Simulation summary

- film of VNi3 (101) on potassium bismuth sulfide (10-14): r2SCAN+rVV10 (remark: this method failed a lab check: work of separation) W_sep 2.87 J/m²
- Fm-3m ThN(111) on R-3m Sr2NBr(10-14): r2SCAN+rVV10 shortest distance across the interface 2.23 Å, interfacial dipole -0.584 eV